Calculated properties

At the DD-RSH-CAM with spin-orbit coupling level, chalcopyrite CuGaTe₂ [I4̄2d, tetragonal] shows a computed E_g^dir − E_g (DD-RSH-CAM) of 0.00 eV.

According to DD-RSH-CAM, cubic Sc₂O₃ has a computed E_g^dir − E_g (DD-RSH-CAM) of 0.00 eV.

According to DD-RSH-CAM with spin-orbit coupling, tetragonal MgHgZn₂Se₄ [I4̄, tetragonal] has a computed E_g^dir − E_g (DD-RSH-CAM) of 0.00 eV.

At the DD-RSH-CAM with spin-orbit coupling level, rhombohedral YAlCO [R3̄m, rhombohedral] shows a computed E_g^dir − E_g (DD-RSH-CAM) of 0.95 eV.

At the DD-RSH-CAM level, dehydroxylated pyrophyllite (Al₂Si₄O₁₁) [P1̄, triclinic] shows a computed E_g^dir − E_g (DD-RSH-CAM) of 0.00 eV.

At the DD-RSH-CAM with spin-orbit coupling level, Na3MoN3 [Cc] shows a computed E_g^dir − E_g (DD-RSH-CAM) of 0.00 eV.

According to DD-RSH-CAM with spin-orbit coupling, GaGeTe [R-3m] has a computed E_g^dir − E_g (DD-RSH-CAM) of 0.04 eV.

According to DD-RSH-CAM with spin-orbit coupling, NbBO4 [I41/amd] has a computed E_g^dir − E_g (DD-RSH-CAM) of 0.03 eV.

At the DD-RSH-CAM with spin-orbit coupling level, CuCdGaS3 [Cm] shows a computed E_g^dir − E_g (DD-RSH-CAM) of 0.00 eV.

At the DD-RSH-CAM with spin-orbit coupling level, trigonal CaZrTeO₆ [P312, trigonal] shows a computed E_g^dir − E_g (DD-RSH-CAM) of 0.18 eV.

According to DD-RSH-CAM with spin-orbit coupling, orthorhombic BaCaO₂ [Pnma, orthorhombic] has a computed E_g^dir − E_g (DD-RSH-CAM) of 0.00 eV.

At the DD-RSH-CAM with spin-orbit coupling level, orthorhombic ZnGeN₂ shows a computed E_g^dir − E_g (DD-RSH-CAM) of 0.00 eV.

According to DD-RSH-CAM with spin-orbit coupling, ilmenite-type ZnSiO₃ [R3̄, rhombohedral] has a computed E_g^dir − E_g (DD-RSH-CAM) of 0.20 eV.

According to DD-RSH-CAM with spin-orbit coupling, wurtzite-stannite Cu₂CdGeS₄ [Pmn2₁, orthorhombic] has a computed E_g^dir − E_g (DD-RSH-CAM) of 0.00 eV.

According to DD-RSH-CAM with spin-orbit coupling, CuSbS3 [R-3] has a computed E_g^dir − E_g (DD-RSH-CAM) of 0.06 eV.

At the DD-RSH-CAM with spin-orbit coupling level, beta-CdC₂O₄ shows a computed E_g^dir − E_g (DD-RSH-CAM) of 0.07 eV.

According to DD-RSH-CAM with spin-orbit coupling, trigonal CaBi₂O₆ [P3̄1m, trigonal] has a computed E_g^dir − E_g (DD-RSH-CAM) of 0.21 eV.

At the DD-RSH-CAM with spin-orbit coupling level, orthorhombic Mg₂HgTe₃ [Imm2, orthorhombic] shows a computed E_g^dir − E_g (DD-RSH-CAM) of 0.00 eV.

At the DD-RSH-CAM with spin-orbit coupling level, KGe2N3 [Cmc21] shows a computed E_g^dir − E_g (DD-RSH-CAM) of 0.00 eV.

At the DD-RSH-CAM with spin-orbit coupling level, LaSiBO₅ stillwellite [P3₁21, trigonal] shows a computed E_g^dir − E_g (DD-RSH-CAM) of 0.00 eV.

According to DD-RSH-CAM with spin-orbit coupling, monoclinic HfSnO₄ [P2/c, monoclinic] has a computed E_g^dir − E_g (DD-RSH-CAM) of 0.04 eV.

According to DD-RSH-CAM with spin-orbit coupling, tetragonal ZnIn₂GeN₄ [I4̄2m, tetragonal] has a computed E_g^dir − E_g (DD-RSH-CAM) of 0.00 eV.

At the DD-RSH-CAM with spin-orbit coupling level, monoclinic Li₃SbO₄ [P2/c, monoclinic] shows a computed E_g^dir − E_g (DD-RSH-CAM) of 0.18 eV.

According to DD-RSH-CAM with spin-orbit coupling, AgInSiS4 [I-4] has a computed E_g^dir − E_g (DD-RSH-CAM) of 0.30 eV.